Calculations on Rb2GeS3 (space group C2/m) (+1% biaxial strain in the (100) plane, other dimensions held) with DFT-PBE yield a mean nearest-neighbour distance of 2.612 angstrom, a shortest bond length from S to its first coordination sphere of 2.188 angstrom and a longest S–neighbour distance in the first coordination sphere of 2.323 angstrom.
Calculations on Rh3Co7 (space group P3m1) (+2% biaxial strain in the (0001) plane) with DFT-PBEsol yield an average volume per atom of 11.8 Å³/atom.
Calculations on Al8 La2 Ni1 (space group P4/mmm, #123) with r²SCAN+rVV10 (remark: doubtful: it includes the strain energy of another functional's geometry) yield a ΔEf of -0.35 eV atom⁻¹.
With DFT-PBEsol, we obtain for ordered PbZr0.5Ti0.5O3 (space group P4mm, #99) (uniaxial [110] strain of -1%) (remark: without LO-TO splitting) a highest-frequency Γ mode without LO–TO splitting of 784 cm⁻¹.